crystal  theory  remark  E_th (thermochemical, 0 K) [eV]
dissociative electron capture by gaseous Co(CO)(NO)(PF3) to form the Co(CO)(NO)⁻ anion and neutral PF3  ωB97M-V//ωB97X-D3(BJ)  not checked against measurements; spin-contaminated  -0.37
the gas-phase dissociative ionization e⁻ + MoCp(CO) → MoCp⁺ + CO + 2 e⁻  B2GP-PLYP-D3(BJ)//ωB97X-D3(BJ)  not checked against measurements; a ground state's spin is unsure; spin-contaminated  8.15